crystal	symmetry	functional	result
Cs2Se3S2	C2/m, no. 12	r2SCAN+rVV10	field gradient Vzz (Cs) -5.04 ×10²¹ V/m²; field gradient's asymmetry (Cs) 0.90; quadrupole coupling size (Cs) 0.418 MHz; highest NQR line (Cs) 0.082 MHz; field gradient Vzz (S) 24.0 ×10²¹ V/m²; field gradient's asymmetry (S) 0.39
Zn2Ir5SiB2	P4/mbm, no. 127	r2SCAN	nearest neighbours (Ir–B) 2.16 Å; nearest neighbours (Ir–Si) 2.50 Å; nearest neighbours (Zn–B) 2.62 Å